Calculated properties

r2SCAN meta-GGA predicts that Hf1 La2 O5 (space group Pnma) has an electrons per atom (filled shells, La 5d) of 1.1, a band centre from the valence band top (filled shells, La 5d) of -1.95 eV, an electrons per atom (filled shells, La 4f) of 0.2, a band centre from the valence band top (filled shells, La 4f) of -0.93 eV, an electrons per atom (filled shells, Hf 5d) of 1.7 and a band centre from the valence band top (filled shells, Hf 5d) of -2.62 eV.
r2SCAN meta-GGA gives MgTi3Co4 (space group R-3m) a magnetisation of 0.22 T and a spin polarisation at Fermi level of 88 %.
r2SCAN meta-GGA predicts that Cr1 Li2 S6 Zr2 (space group C2/m) has a volume of 18.8 Å³/atom.
r²SCAN+rVV10 gives La6 Sb3 Se1 Te2 (space group C2/m) a band centre from the Fermi level (filled shells, Se 4p) of -4.23 eV.
r²SCAN+rVV10 predicts that C$_2$H$_3$CuO$_2$ (space group P2$_1$/m) has a mean electron effective mass of 1.20 m_e.
r²SCAN+SOC predicts that MgTi2O2(PO4)2 (space group Fdd2) has a valence spin splitting of 0.00 meV and a conduction spin splitting of 0.00 meV.
r²SCAN+rVV10 gives C10H8Br2Cl2CuN2 (space group P21/c) a field gradient Vzz (Cl) of 13.5 ×10²¹ V/m², a field gradient's asymmetry (Cl) of 0.29, a quadrupole coupling size (Cl) of 26.6 MHz and a highest NQR line (Cl) of 13.5 MHz.
r2SCAN meta-GGA gives Ca1 F4 Zn1 (space group P2$_1$/c) an electron density of states mass of 0.56 m_e, an effective density of conduction states at 300 K of 1e+19 per cm³, a distance to the next conduction band of 2.88 eV, a hole mass of 6.0 m_e, a hole density of states mass of 8.6 m_e and an effective density of valence states at 300 K of 6.3e+20 per cm³.